r2SCAN with semicore states gives an In atom (bonded to 4 O at 2.02 to 2.18 Å) in InGaZnO4 (amorphous) (defect-free quenched configuration #4) (remark: such values missed their lab check, which had only other elements; a learned potential made the glass) a QCC C_Q for In-115 of -161 MHz.

HSE06 on r2SCAN geometries gives an In atom (bonded to 5 O; 2.65 Å from the defect) at interstitial H (charge -1; as a hydroxyl; nearest metals In at 2.6 Å, In at 2.7 Å, In at 2.7 Å, Zn at 2.9 Å and Zn at 3.1 Å) in amorphous indium zinc oxide with an atomic In:Zn ratio of 1:1 (remark: such values missed their lab check, which had only other elements; a learned potential made the glass; metals trap two of the electrons, and in HSE06 such forms are almost never as stable as charge +1; includes a lasting rearrangement of the glass; the sign means little, as η is near 1) a QCC C_Q for In-115 of -224 MHz.

r²SCAN predicts that an In atom (bonded to 5 O; 3.63 Å from the defect) at interstitial H (charge +1; as a hydroxyl; nearest metals Zn at 2.4 Å, Zn at 2.5 Å, Zn at 2.6 Å, In at 2.8 Å and In at 3.6 Å) in a-InGaZnO (In:Ga:Zn = 4:2:3) (remark: such values missed their lab check, which had only other elements; a learned potential made the glass; includes a lasting rearrangement of the glass) has a QCC C_Q for In-115 of -127 MHz and an EFG tensor asymmetry of 0.74.

r²SCAN gives an In atom (bonded to 6 O at 2.10 to 2.41 Å) (the higher in coupling of 2 such) in amorphous indium gallium oxide with an atomic In:Ga ratio of 3:1 (defect-free quenched configuration #4) (remark: such values missed their lab check, which had only other elements; a learned potential made the glass) a QCC C_Q for In-115 of 159 MHz and an EFG tensor asymmetry of 0.69.

r²SCAN gives an In atom (bonded to 6 O at 2.12 to 2.28 Å) in In2O3 (amorphous) (defect-free quenched configuration #4) (remark: such values missed their lab check, which had only other elements; a learned potential made the glass) a QCC C_Q for In-115 of -142 MHz and an EFG tensor asymmetry of 0.28.